crystal; system; theory; Ge-Ge Wiberg bond order (bond to the leaving group); intrinsic atomic orbital charge on the central Ge [e]; intrinsic atomic orbital charge on the leaving Ge [e]; Ge-O Wiberg bond order (forming bond)
transition state in the aqueous oxidation of the Ge-Ge bond of Ge(GeH3)2(OH)-GeH3 (a cluster model of germanium) by H2O2; "3 further explicit waters, etchant at 1 mol/L, one-step oxidation; at this point: 2 Ge-O bonds form, Ge-Ge breaks and O-O breaks"; ωB97M-V/SMD//B3LYP-D4; 0.75; 0.56; 0.27; 0.38